First-principles data

| compound | space group | system | functional | remark | result | experiment |
|---|---|---|---|---|---|---|
| Hg2Zn2Se3Te | C2 | - | r²SCAN | - | directional harmonic mean hole mass ⟨1/m_h*⟩⁻¹ 0.106 m₀ | - |
| Lu2O3 | Cmcm | -3% biaxial strain in the (010) plane | TASK | - | reflectance R at λ = 589 nm 11.04 %; RI at 589 nm 1.995; k (589 nm) 0.000; RI at 193 nm 2.304; k (193 nm) 0.301 | unstrained Lu2O3 (Ia-3): refractive index = 1.9349 (at 589 nm) |
| TiSnS2Se2 | P-3m1 | - | r²SCAN+rVV10 | - | formation enthalpy -0.9 eV/atom | - |
| IrNi4Ag | P3m1 | - | PBEsol+SOC | - | electronic density of states near the Fermi level (within about 0.2 eV) 1.661 states/eV per atom; maximum local spin moment 0.670 μ_B; max. abs. orbital moment on a single atom 0.072 μ_B | - |
| NaLiHgTe2 | I-4m2 | - | r²SCAN | - | formation enthalpy -0.7 eV/atom | - |
| CsBi2 | Fd-3m | - | MACE-MPA-0 (machine-learned potential) | - | average volume per atom 39 Å3/atom | - |
| TiW2CrCo8 | P3m1 | - | MACE-MPA-0 (machine-learned potential) | without LO-TO splitting | highest Γ-point phonon frequency 340 1/cm | - |
| SrCuO2 | Cmcm | - | GGA-PBEsol | - | electronic density of states near the Fermi level (within about 0.2 eV) 0.170 states/eV per atom | - |
| Sc5NiAg4 | P4/mmm | - | MS1 | - | average volume per atom 19 Å3/atom | - |
| CaCN2 | P63/mmc | - | EV93 | - | m_e* 0.77 m₀ | - |
| Zr3Sn3Ta2N2 | Fmmm | - | GGA-PBEsol | - | Debye temperature from elastic constants 329.1 K | - |
| Pt2Se3 | R-3m | - | r²SCAN+rVV10 | - | ρ 10.24 g/cc; mean nearest-neighbour (NN) spacing 2.487 angstrom; unit-cell edge length a 3.744 angstrom; length of lattice vector c 50.26 angstrom; average distance from the Pt site to its 6 nearest neighbors 2.543 angstrom | - |
| MgSc2SnN4 | Pmm2 | - | r²SCAN+SOC | - | average volume per atom 13 Å3/atom | - |
| HfZr2SiC4 | P3m1 | at a pressure of 2.5 GPa | DFT-LDA | - | calculated lowest direct bandgap 0.862 eV | - |
| La2RhIn4Ge2 | I4/mmm | - | AM05 | doubtful: it includes the strain energy of another functional's geometry | formation enthalpy -0.6 eV/atom | - |
| BaPbSn2O6 | Amm2 | +1% equibiaxial strain in (001) | r²SCAN | - | unit-cell edge length a 4.169 angstrom; cell parameter along the b axis 8.338 angstrom; length of lattice vector c 8.144 angstrom; ρ 7.952 g/cc; mean nearest-neighbour (NN) spacing 2.181 angstrom; shortest Ba–neighbor distance in the first coordination shell 2.814 angstrom | - |
| Sc2S2Te | Immm | - | PET-OMat-S (machine-learned potential) | - | average volume per atom 25 Å3/atom | - |
| MnCoPt2Ni2 | P2/m | - | GGA-PBEsol | - | magnetic moment 1.1 μ_B/atom | - |
| CdSiP2 | I-42d | under uniaxial strain of -2.4% in the [110] direction, other dimensions fixed | WC | - | calculated lowest direct bandgap 1.248 eV | unstrained CdSiP2 (chalcopyrite, I-42d): smallest direct gap = 2.75 eV (300 K, electroreflectance) |
| CdScRhPt | F-43m | - | GGA-PBEsol | - | electronic density of states near the Fermi level (within about 0.2 eV) 0.532 states/eV per atom; average v_F 3.891 10⁵ m/s; elastic stiffness constant C11 152.3 GPa; elastic stiffness constant C12 167.2 GPa; elastic stiffness constant C44 84.42 GPa | - |
| Pd2B | Pnnm | uniaxial [010] strain of -0.8% | GGA-PBEsol | - | calculated band gap 0.0 eV | - |
| AlGaV2O8 | Cm | - | r²SCAN | - | ρ 4.112 g/cc; mean nearest-neighbour (NN) spacing 1.771 angstrom; unit-cell edge length a 11.86 angstrom; cell parameter along the b axis 3.621 angstrom; length of lattice vector c 6.447 angstrom; β (conventional cell) 107.6 ° | - |
| C14H18Au2Cl4N2 | C2/m | -0.75% equibiaxial strain in (001) | r²SCAN+D3(BJ) | - | calculated lowest direct bandgap 1.525 eV | - |
| MgNi5Al2 | I4/mmm | - | v2-sregTM | - | calculated band gap 0.0 eV | - |
| Sr4In2Zn6Sn3Ge5 | Fmm2 | +0.75% equibiaxial strain in (001) | HSE | - | average volume per atom 24 Å3/atom | - |
| SrBi2NbO6 | R3 | - | GGA-PBEsol | - | average volume per atom 15 Å3/atom | - |
| In2AlSb3 | I4/mmm | - | r²SCAN | - | ρ 6.454 g/cc; mean nearest-neighbour (NN) spacing 2.921 angstrom; unit-cell edge length a 4.224 angstrom; length of lattice vector c 17.93 angstrom; average distance from the Sb site to its 6 nearest neighbors 2.990 angstrom | - |
| Hf5RhRu4 | P4/mmm | +2% equibiaxial strain in (001) | r²SCAN | - | relative change in the (001) interplanar spacing -1.071 % | - |
| Au2Cu | Cmcm | - | PET-MAD-S 1.6 (machine-learned potential) | - | formation enthalpy 0.0 eV/atom | - |
| C2H7N3S2 | P-1 | - | rVV10 | doubtful | directional harmonic mean hole mass ⟨1/m_h*⟩⁻¹ 3.978 m₀ | - |
| C12H6Se6 | C2/c | at a pressure of 8 GPa | rVV10 | without LO-TO splitting | highest Γ-point phonon frequency 3197 1/cm | - |
| SnMo3Se3Te5 | P3m1 | - | rev-vdW-DF2 | - | average volume per atom 25 Å3/atom | - |